Simulation summary

crystal & case & method & remark & result \\
\hline
the reaction Ru(Cp)* → Ru(cyclo[CCHCHCHCH])* + H* on Ru(0001) precovered with 3.9 O per nm² & 1.02 nm² cell & rev-vdW-DF2 & this method missed its lab check on clean surfaces' barriers; an adsorbate's ring lies on the surface, and has nearly left its metal & reverse barrier referenced to the products adsorbed separately 0.42 eV \\
decomposition of SiH$_{2}$Cl$_{2}$* to SiHCl$_{2}$* + H* over Co/Si-terminated CoSi(100) in the presence of preadsorbed atomic chlorine (8.5 atoms/nm²) & in-plane cell area 1.17 nm² & r²SCAN+rVV10//rev-vdW-DF2 & the same calculation in rev-vdW-DF2 missed its lab check on clean surfaces' barriers; the surface itself rearranges; the energy of spin polarization is rev-vdW-DF2's; getting through the layer probably has a higher barrier; the slab's lower magnetic state isn't used & reverse barrier referenced to the products adsorbed separately 0.02 eV \\
the reaction Si3H8* + F* → SiH3SiH2SiH2* + HF* on Si-terminated tetragonal WSi2(112) precovered with 14.5 F per nm² & 1.24 nm² cell & r²SCAN+rVV10//rev-vdW-DF2 & the same calculation in rev-vdW-DF2 missed its lab check on clean surfaces' barriers; the surface itself rearranges; the layer rearranges into a lower form than its reference; the layer rearranges into a higher form than its reference, and a lower one may exist; the layer has a lower arrangement that the search missed; may include a further rebuilding of the surface & reverse barrier referenced to the products adsorbed separately 1.84 eV \\
the reaction H2O* → OH* + H* on Mo(321) precovered with 2.7 CH2CHCH2 per nm² & 1.11 nm² cell & rev-vdW-DF2 & this method missed its lab check on clean surfaces' barriers & reverse barrier referenced to the products adsorbed separately 1.99 eV; transition-state destabilisation relative to the clean surface, both energies referenced to the gas (positive = less stable) 0.18 eV \\